{"formula": "BeHg3S2Se2", "sg": "Fmm2", "xc": "B3PW91", "mixing enthalpy with respect to P-4m2 Be2SSe and P-4m2 Hg2SSe [meV/atom]": 26.31}